## RuSi2 (Fm-3m)
DFT-PBEsol results
mean atomic volume: 14.9 Å3/atom

## SnGeSiS6 (Cc), at 1 GPa
DFT (LDA) results
remark: doubtful
harmonic mean of the directional hole effective masses: 0.847 m₀